Q: What does r²SCAN+U give for Tl3VF6 in R-3m?
A: The electron density of states mass is 15 m_e, the effective density of conduction states at 300 K is 1.5e+21 per cm³, the distance to the next conduction band of its spin is 0.63 eV, the distance to the conduction bottom of the other spin is 0.77 eV, the hole mass is 18 m_e and the hole density of states mass is 24 m_e.

Q: What does r²SCAN+U give for Br9 Cs3 Li2 U1 in P-3m1?
A: The electron density of states mass is 6.1 m_e, the effective density of conduction states at 300 K is 3.8e+20 per cm³, the distance to the next conduction band of its spin is 0.00 eV, the distance to the conduction bottom of the other spin is 1.02 eV, the hole mass is 4.9 m_e and the hole density of states mass is 2.1 m_e.

Task: estimate the r²SCAN+rVV10 result for C32 Cl16 Cu1 N8 in C2/m.
Answer: electron density of states mass 3.5 m_e, effective density of conduction states at 300 K 1.7e+20 per cm³, distance to the next conduction band of its spin 0.17 eV, distance to the conduction bottom of the other spin 0.02 eV, hole mass 4.1 m_e and hole density of states mass 3.6 m_e

Task: estimate the DFT (r2SCAN) result for Na2MgSi5O12 in P2/c.
Answer: electron density of states mass 0.45 m_e, effective density of conduction states at 300 K 7.5e+18 per cm³, distance to the next conduction band 1.95 eV, hole mass 13 m_e, hole density of states mass 12 m_e and effective density of valence states at 300 K 1.1e+21 per cm³